Simulation summary

formula & space group & theory & Coulomb parameter μ \\
\hline
Ti₃Ge & #82 & a calculation of the electrons' pair interaction (RPA screening on LDA's bands) & 0.38 \\